According to r²SCAN, monoclinic scandium tantalate in Pc has an energy of formation of -3.46 eV/atom.
According to LDA, orthorhombic Ba2Sr2BiSb in Imm2 has an energy of formation of -0.85 eV/atom.